{"formula": "amorphous InGaZnO₄ with one O atom replaced by F", "case": "at an O site originally bonded to In at 2.06 Å, Zn at 2.16 Å, In at 2.21 Å, In at 2.24 Å, Fermi level at the conduction band minimum, against ½F2 and ½O2", "xc": "DD-PBE0", "remark": "a learned potential made the glass; not checked against measurements; one site in one model; includes a lasting rearrangement of the glass", "formation energy in charge state -1 [eV]": 1.39}
{"formula": "third transition state in the aqueous cleavage of the Si-Si bond of SiH(GeH3)2-SiH3 (a cluster model of SiGe) by F⁻", "case": "3 further explicit waters, etchant at 1 mol/L, associative path; at this point: Si-O forms and H transfer", "xc": "B3LYP-D4/C-PCM", "Si-Si bond distance (bond to the leaving group) [angstrom]": 4.520, "modulus of the imaginary frequency ω_i [cm^-1]": 849, "bond-forming Si–O distance [angstrom]": 2.136, "angle between the incoming and leaving groups at the reaction center [°]": 37}